{"compound": "B1 YAs", "method": "r²SCAN", "bulk modulus K [GPa]": 81}
{"compound": "LaAgOS", "space_group": "P3m1", "system": "(0001) in-plane biaxial strain of -0.8%", "method": "PET-OMat-S (machine-learned potential)", "lowest zone-center optical phonon frequency (negative if imaginary) [cm^-1]": 34.15}
{"compound": "TiPb₂C₃", "space_group": "P3m1", "method": "GGA-PBE", "density of states within about 0.2 eV of the Fermi energy [states/eV per atom]": 0.559}
{"compound": "Heusler LaCu₂In", "system": "under uniaxial strain of -4.5% in the [111] direction", "method": "WC", "density of states within about 0.2 eV of the Fermi energy [states/eV per atom]": 0.366, "average electron speed at the Fermi level [10⁵ m/s]": 5.151, "elastic strain energy [meV atom⁻¹]": 15.62, "axial stress under uniaxial loading (tensile positive) [GPa]": -6.188}